Within r2SCAN, an O atom (bonded to 2 In and 1 Zn; 2.88 Å from the defect) at an O vacancy (charge 0; the missing O was bonded to 2 In, 1 Ga and 1 Zn; nearest metals Ga at 1.6 Å, Zn at 1.7 Å, In at 2.5 Å, In at 3.2 Å and Ga at 3.8 Å) in InGaZnO4 (amorphous, low density, 5.24 g/cm³) (remark: not checked against measurements; a learned potential made the glass; with the core hole its sign may differ) is found to have an initial-state oxygen 1s core-electron binding energy minus its mean value in the film without defects of -0.73 eV and an initial-state O 1s core-level shift (CLS) from the same atom's binding energy in the pristine structure of -0.10 eV.